* Y<sub>2</sub>LaCu intermetallic (space group P4mm): DFT (PBEsol) mean density of states in a window of roughly ±0.2 eV centred on E<sub>F</sub> 1.458 states/eV per atom, average v<sub>F</sub> 2.693 10⁵ m/s, Hill-averaged shear modulus G<sub>H</sub> 21.56 GPa, E<sub>VRH</sub> 56.01 GPa, elastic stiffness coefficient c<sub>11</sub> 77.58 GPa, elastic stiffness coefficient c<sub>12</sub> 29.13 GPa
* vanadium gold tin carbide V<sub>4</sub>AuSnC<sub>2</sub> (space group P-6m2): DFT (r2SCAN) mean density of states in a window of roughly ±0.2 eV centred on E<sub>F</sub> 0.658 states/eV per atom
* Ti<sub>4</sub>AuAsN<sub>2</sub> (space group P-6m2): OFR2 mean density of states in a window of roughly ±0.2 eV centred on E<sub>F</sub> 0.452 states/eV per atom
* titanium aluminum hydride TiAlH<sub>6</sub> (space group R-3): PBEsol+SOC mean density of states in a window of roughly ±0.2 eV centred on E<sub>F</sub> 0.301 states/eV per atom
* CaMgAgAuZn (space group C222<sub>1</sub>): PBEsol+D3(BJ) mean density of states in a window of roughly ±0.2 eV centred on E<sub>F</sub> 0.488 states/eV per atom
* L12 Fe<sub>3</sub>Pt, -2.4% equibiaxial strain in (110): r2SCAN+SOC mean density of states in a window of roughly ±0.2 eV centred on E<sub>F</sub> 0.762 states/eV per atom, max. atomic spin moment m<sub>s</sub> 3.046 μ_B, magnitude of the largest atomic orbital magnetic moment 0.088 μ_B [lab value: unstrained Fe3Pt (ordered fcc, Pm-3m): ordered moment 2.7 μB (for Fe)]
* Pt<sub>5</sub>Au intermetallic (space group P-62m): DFT (r2SCAN) mean density of states in a window of roughly ±0.2 eV centred on E<sub>F</sub> 1.643 states/eV per atom, direction-averaged Drude plasma frequency 5.688 eV, c-axis Drude plasma frequency 5.169 eV, bulk resistivity × MFP, directional mean 5.905 10⁻¹⁶ Ω m², (ρλ)_ab 5.531 10⁻¹⁶ Ω m², c-axis resistivity scaling figure of merit (ρ<sub>0λ</sub>) 6.827 10⁻¹⁶ Ω m²
* Mg<sub>2</sub>AsCl (space group P4/mmm): DFT (LDA) mean density of states in a window of roughly ±0.2 eV centred on E<sub>F</sub> 0.116 states/eV per atom
* AlB2-type MgB<sub>2</sub> (space group P6/mmm): DFT (r2SCAN) mean density of states in a window of roughly ±0.2 eV centred on E<sub>F</sub> 0.217 states/eV per atom, average v<sub>F</sub> 8.825 10⁵ m/s
* CaZrGa intermetallic (space group P4/nmm): DFT (r2SCAN) mean density of states in a window of roughly ±0.2 eV centred on E<sub>F</sub> 0.664 states/eV per atom, direction-averaged Drude plasma frequency 3.114 eV, intraband plasma energy for polarisation parallel to the basal plane 3.698 eV, c-axis Drude plasma frequency 1.319 eV, bulk resistivity × MFP, directional mean 20.57 10⁻¹⁶ Ω m², (ρλ)_ab 14.73 10⁻¹⁶ Ω m²
* Sc<sub>2</sub>MnCo<sub>2</sub>Sn intermetallic (space group P-3m1): r2SCAN+rVV10 mean density of states in a window of roughly ±0.2 eV centred on E<sub>F</sub> 0.292 states/eV per atom, electron spin polarization in an energy window around E<sub>F</sub> 44.77 %, max. atomic spin moment m<sub>s</sub> 3.681 μ_B
* titanium oxide Ti<sub>6</sub>O (space group P-31m), +2% uniaxial deformation along [11-20]: optB86b-vdW mean density of states in a window of roughly ±0.2 eV centred on E<sub>F</sub> 0.819 states/eV per atom
* θ-TaN (space group P-6m2), +1.5% biaxial (10-10) strain at constant perpendicular cell length: DFT (r2SCAN) mean density of states in a window of roughly ±0.2 eV centred on E<sub>F</sub> 0.026 states/eV per atom, strain-induced change in total energy 13.29 meV atom⁻¹, average in-plane stress (tensile positive) 12.77 GPa
* Ca<sub>3</sub>Mg intermetallic (space group P-6m2): hybrid DFT (HSE06) mean density of states in a window of roughly ±0.2 eV centred on E<sub>F</sub> 0.963 states/eV per atom
* AuGa2AlSb4 (space group C2/m): SCAN+rVV10 mean density of states in a window of roughly ±0.2 eV centred on E<sub>F</sub> 0.455 states/eV per atom
* Sr2Ru4Si2AsP (space group Amm2): hybrid DFT (HSE06) mean density of states in a window of roughly ±0.2 eV centred on E<sub>F</sub> 0.347 states/eV per atom
* HfIrSi2 (space group Pmn21): DFT (r2SCAN) mean density of states in a window of roughly ±0.2 eV centred on E<sub>F</sub> 0.366 states/eV per atom
* Ta<sub>3</sub>Mo intermetallic (space group Fm-3m): rev-vdW-DF2 mean density of states in a window of roughly ±0.2 eV centred on E<sub>F</sub> 1.061 states/eV per atom, average v<sub>F</sub> 6.107 10⁵ m/s
* Hf<sub>2</sub>TaAl intermetallic (space group P4/mmm): hybrid DFT (HSE06) mean density of states in a window of roughly ±0.2 eV centred on E<sub>F</sub> 0.686 states/eV per atom, average v<sub>F</sub> 3.126 10⁵ m/s
* Ti<sub>4</sub>Al<sub>3</sub> intermetallic (space group P6/mmm): hybrid DFT (HSE06) mean density of states in a window of roughly ±0.2 eV centred on E<sub>F</sub> 0.388 states/eV per atom
* yttrium hafnium nitride Y<sub>2</sub>HfN<sub>3</sub> (space group P-3m1): DFT (r2SCAN) mean density of states in a window of roughly ±0.2 eV centred on E<sub>F</sub> 0.177 states/eV per atom
* Rh<sub>3</sub>Ga<sub>2</sub>Al intermetallic (space group P4/mmm): AM05 mean density of states in a window of roughly ±0.2 eV centred on E<sub>F</sub> 0.385 states/eV per atom
* SrMgAg intermetallic (space group P4/nmm), at the lattice parameters of SrMgZn: HISS mean density of states in a window of roughly ±0.2 eV centred on E<sub>F</sub> 0.644 states/eV per atom
* PdAg intermetallic (space group Fd-3m): DFT (r2SCAN) (remark: doubtful) mean density of states in a window of roughly ±0.2 eV centred on E<sub>F</sub> 0.457 states/eV per atom
* hafnium zirconium indium carbide Hf<sub>2</sub>ZrInC (space group P4/mmm), at the lattice parameters of Hf<sub>2</sub>TiInC: hybrid DFT (HSE06) mean density of states in a window of roughly ±0.2 eV centred on E<sub>F</sub> 0.395 states/eV per atom
* Ag<sub>3</sub>PdNi intermetallic (space group P2/m), at 4 gigapascals: hybrid DFT (HSE06) mean density of states in a window of roughly ±0.2 eV centred on E<sub>F</sub> 0.259 states/eV per atom
* BaAu<sub>3</sub>Ga intermetallic (space group I4mm), at the lattice parameters of BaAu<sub>3</sub>Si: optB86b-vdW mean density of states in a window of roughly ±0.2 eV centred on E<sub>F</sub> 0.474 states/eV per atom
* NdGeBi (space group Cmcm): PBEsol+SOC mean density of states in a window of roughly ±0.2 eV centred on E<sub>F</sub> 1.780 states/eV per atom, max. atomic spin moment m<sub>s</sub> 3.027 μ_B, magnitude of the largest atomic orbital magnetic moment 2.243 μ_B
* lanthanum iridium bismuth oxide LaIrBiO<sub>6</sub> (space group P312): r2SCAN+rVV10 mean density of states in a window of roughly ±0.2 eV centred on E<sub>F</sub> 0.356 states/eV per atom, electron spin polarization in an energy window around E<sub>F</sub> -96.33 %, max. atomic spin moment m<sub>s</sub> 0.557 μ_B
* InBPAs (space group Pmm2): rVV10 mean density of states in a window of roughly ±0.2 eV centred on E<sub>F</sub> 0.102 states/eV per atom
* Nb<sub>5</sub>Pb intermetallic (space group Cmmm): DFT (r2SCAN) mean density of states in a window of roughly ±0.2 eV centred on E<sub>F</sub> 0.794 states/eV per atom
* tantalum boride TaB<sub>3</sub> (space group C2/m), at the lattice parameters of VB<sub>3</sub>: DFT (r2SCAN) mean density of states in a window of roughly ±0.2 eV centred on E<sub>F</sub> 0.085 states/eV per atom